Calculated properties

the dissociation step *CHCCCH2CHCO → *CHCH2CCCH + *CO on the (211) facet of Rh was studied in optB88-vdW//rev-vdW-DF2 (remark: not checked against measurements), where its reaction energy (each species adsorbed separately) equals -0.59 eV.

An O atom (bonded to 1 In, 1 Ga and 2 Zn at 1.85 to 2.42 Å) in InGaZnO4 (amorphous, quench rate = 3 K/ps) (quenched structure 3, no defects) was studied in r²SCAN with semicore states (remark: such values missed their lab check; a learned potential made the glass; the sign means little, as η is near 1), where its quadrupole coupling C_Q of ¹⁷O equals -2.51 MHz.